First-principles data

We ran r²SCAN on Rb2InGaAs2O [Cm] (at 1 GPa) (remark: doubtful) and found that its electron effective mass m* is 0.30 m₀.
When YInPbCl6 [P312] is calculated with r²SCAN (remark: doubtful), the electron effective mass m* is 1.13 m₀.
When C18H12N4 [P-1] (under biaxial strain of -1.5% in the (001) plane) is calculated with r2SCAN+D3(BJ) (remark: doubtful), the electron effective mass m* is 1.33 m₀.
We ran r²SCAN on Ga5Al3As8 [R3m] (-1% uniaxial deformation along [11-20]) and found that its electron effective mass m* is 0.08 m₀.
When Pb3F4Br2 [P-3m1] is calculated with MS2, the electron effective mass m* is 0.76 m₀.
We ran WC on a sheet of PbI2 (biaxial in-plane strain ε = -1%) and found that its electron effective mass m* is 0.25 m₀.
When Pb2ZrO2Se2 [I4/mmm] (+1% uniaxial strain along [110]) is calculated with r2SCAN+SOC, the electron effective mass m* is 0.34 m₀.
When CsHTe [P21/m] is calculated with PBEsol+D4, the electron effective mass m* is 0.64 m₀.
We ran HSE on Cs2PtC6N6 [P-31m] (remark: doubtful) and found that its electron effective mass m* is 4.65 m₀.
When C10H4Cl2N4S4 [P21/c] is calculated with r2SCAN+D3(BJ), the electron effective mass m* is 0.75 m₀.
We ran GGA-PBEsol on Mg2Zn2SiGeO8 [Cm] (16 GPa) and found that its electron effective mass m* is 0.33 m₀.
When Cs2Rb2HgSb2 [R-3m] is calculated with r²SCAN, the electron effective mass m* is 0.29 m₀.
When HBr phase III [Cmc21] (-1.2% biaxial strain in the (001) plane) is calculated with r²SCAN, the electron effective mass m* is 0.38 m₀.
We ran HSE on SrOsF6 [R-3] (remark: doubtful) and found that its electron effective mass m* is 7.39 m₀.
When MgZn2SSe2 [Cmc21] is calculated with r²SCAN, the electron effective mass m* is 0.18 m₀.
We ran DFT-LDA on demicheleite-(Br) (BiSBr) and found that its electron effective mass m* is 0.36 m₀.
When BaAl2Zr2O8 [P-3] is calculated with HSE, the electron effective mass m* is 0.53 m₀.
We ran optB88-vdW on C4H4I2ZnN2 [Imma] and found that its electron effective mass m* is 1.56 m₀.
We ran GGA-PBEsol on Tl2MnSiS4 [I-42m] and found that its electron effective mass m* is 0.31 m₀.
When HgCoC4N4Se4 [I-4] (under biaxial strain of +1.6% in the (001) plane) is calculated with r²SCAN (remark: doubtful: it relaxed to a cell whose proportions differ from the given one's by over 8%), the electron effective mass m* is 5.50 m₀.
When N [C2/m] (0.5 GPa) is calculated with PBEsol+D3(BJ), the electron effective mass m* is 2.12 m₀.
We ran TASK on NaFeAlH6 [P312] (under biaxial strain of -0.75% in the (0001) plane) and found that its electron effective mass m* is 1.14 m₀.
When C2Cl16Si6 [P-1] is calculated with rVV10 (remark: doubtful), the electron effective mass m* is 1.20 m₀.
When AgCd2AlTe4 [I-42m] is calculated with AM05, the electron effective mass m* is 0.09 m₀.
We ran HSE on Pb2H2Cl4 [P21/c] and found that its electron effective mass m* is 0.88 m₀.
We ran r²SCAN on W3CrO12 [Cm] (20 GPa) (remark: doubtful) and found that its electron effective mass m* is 1.35 m₀.
We ran MGGAC on C26H18Se2 [P-1] (at 4 GPa) (remark: doubtful) and found that its electron effective mass m* is 4.93 m₀.
When PSF3 [Pmn21] is calculated with r2SCAN+D3(BJ), the electron effective mass m* is 0.63 m₀.
We ran TPSS on AlB4N5 [I-4] (-1.5% uniaxial deformation along [001]) (remark: doubtful) and found that its electron effective mass m* is 0.45 m₀.
We ran AM05 on Li2MgI4 [Cmmm] and found that its electron effective mass m* is 0.46 m₀.
We ran rVV10 on CH7N7O4 [Pc] (-1% biaxial strain in the (001) plane) (remark: doubtful) and found that its electron effective mass m* is 5.65 m₀.
When Cs2CuRhF6 [Fm-3m] is calculated with LAK, the electron effective mass m* is 1.38 m₀.